Simulation summary

Formula, System, Functional, Remark, Nearest Ti neighbour distance from the Cl solute [Å], Nearest Si neighbour distance from the Cl solute [Å], Cl solute charge from Bader analysis [e], Voronoi volume of the Cl solute [Å³]
Cl substituting for Si at the coincidence interface of C54 TiSi2(001) with N-terminated TiN(111), "most stable site, one solute atom per 1.38 nm², matched at 7:19 surface cells, rotated by 4.2°, TiN strained by -3.1% and -3.6%, with a the shortest axis and c the longest", r²SCAN, "an idealized interface, with no sites tried inside the TiN", 2.48, 3.04, -0.75, 20.3